DFT results

Crystal & Symmetry & Functional & Result \\
\hline
CsDyMnCl₆ & P312, #149 & r2SCAN+U+rVV10 & electric field gradient V_zz at Cs -5.30 ×10²¹ V/m²; (V_xx − V_yy)/V_zz at the Cs site 0.00; Cs NQCC (absolute value) 0.439 MHz; highest Cs NQR frequency 0.094 MHz; electric field gradient V_zz at Mn -0.37 ×10²¹ V/m²; (V_xx − V_yy)/V_zz at the Mn site 0.00 \\
Sr₁₂Au₅In & Immm, #71 & r2SCAN & electric field gradient V_zz at In -7.42 ×10²¹ V/m²; (V_xx − V_yy)/V_zz at the In site 0.71; In NQCC (absolute value) 138 MHz; highest In NQR frequency 22.1 MHz \\
Ni₂RhZn & Cmmm, #65 & r2SCAN & electric field gradient V_zz at Zn 3.45 ×10²¹ V/m²; (V_xx − V_yy)/V_zz at the Zn site 0.89; Zn NQCC (absolute value) 10.2 MHz; highest Zn NQR frequency 2.74 MHz \\
ScMg5Ga6 & Immm & r2SCAN & electric field gradient V_zz at Sc -0.32 ×10²¹ V/m²; (V_xx − V_yy)/V_zz at the Sc site 0.43; Sc NQCC (absolute value) 1.72 MHz; highest Sc NQR frequency 0.361 MHz \\
YAuSb & P3m1 & r2SCAN+rVV10 & electric field gradient V_zz at Y 3.49 ×10²¹ V/m²; (V_xx − V_yy)/V_zz at the Y site 0.00; electric field gradient V_zz at Sb -4.00 ×10²¹ V/m²; (V_xx − V_yy)/V_zz at the Sb site 0.00; Sb NQCC (absolute value) 52.5 MHz; highest Sb NQR frequency 15.8 MHz \\
W4Fe2C & Fd-3m & r2SCAN & electric field gradient V_zz at Fe 0.49 ×10²¹ V/m²; (V_xx − V_yy)/V_zz at the Fe site 0.00; electric field gradient V_zz at C -0.04 ×10²¹ V/m² \\
ordered Sr₀.₅Ca₀.₅S & P4/nmm, #129 & r2SCAN+rVV10 & electric field gradient V_zz at Sr 1.88 ×10²¹ V/m²; (V_xx − V_yy)/V_zz at the Sr site 0.00; Sr NQCC (absolute value) 13.9 MHz; highest Sr NQR frequency 2.31 MHz; electric field gradient V_zz at Ca -1.17 ×10²¹ V/m²; (V_xx − V_yy)/V_zz at the Ca site 0.00 \\
YTaRu₂ & P4/mmm, #123 & r2SCAN & electric field gradient V_zz at Ru 3.10 ×10²¹ V/m²; (V_xx − V_yy)/V_zz at the Ru site 0.00; Ru NQCC (absolute value) 34.5 MHz; highest Ru NQR frequency 10.3 MHz \\
CaAsP₂ & P1̄, #2 & r2SCAN & electric field gradient V_zz at Ca 1.58 ×10²¹ V/m²; (V_xx − V_yy)/V_zz at the Ca site 0.86; Ca NQCC (absolute value) 1.56 MHz; highest Ca NQR frequency 0.308 MHz; electric field gradient V_zz at As -29.9 ×10²¹ V/m²; (V_xx − V_yy)/V_zz at the As site 0.56 \\
Ba₂MgGa₄Ge₃ & P4̄m2, #115 & r2SCAN & electric field gradient V_zz at Ba 2.64 ×10²¹ V/m²; (V_xx − V_yy)/V_zz at the Ba site 0.59; Ba NQCC (absolute value) 15.0 MHz; highest Ba NQR frequency 7.94 MHz; electric field gradient V_zz at Mg -1.22 ×10²¹ V/m²; (V_xx − V_yy)/V_zz at the Mg site 0.00 \\
La₂MgAu₄Ge₃ & P4̄m2, #115 & r2SCAN & electric field gradient V_zz at La -6.25 ×10²¹ V/m²; (V_xx − V_yy)/V_zz at the La site 0.96; La NQCC (absolute value) 31.1 MHz; highest La NQR frequency 6.01 MHz; electric field gradient V_zz at Mg -0.83 ×10²¹ V/m²; (V_xx − V_yy)/V_zz at the Mg site 0.00 \\
Na₅MnZr₂F₁₅ & Cmcm, #63 & r2SCAN+U & electric field gradient V_zz at Mn -4.63 ×10²¹ V/m²; (V_xx − V_yy)/V_zz at the Mn site 0.71; Mn NQCC (absolute value) 37.0 MHz; highest Mn NQR frequency 10.3 MHz; electric field gradient V_zz at Zr 2.93 ×10²¹ V/m²; (V_xx − V_yy)/V_zz at the Zr site 0.77 \\